r2SCAN+rVV10//rev-vdW-DF2 run on tmeda adsorbed on Ni-terminated δ-Ni2Si(100) (axes b < a < c), tmeda: tetramethylethylenediamine (remark: the same calculation in rev-vdW-DF2 missed its lab check on binding energies) finished: ΔG of adsorption at 200 °C and a pressure of 10 Pa, harmonic adsorbate model = -1.22 eV, ΔG of adsorption at 300 °C and a pressure of 10 Pa, harmonic adsorbate model = -0.92 eV, ΔG of adsorption at 400 °C and a pressure of 10 Pa, harmonic adsorbate model = -0.61 eV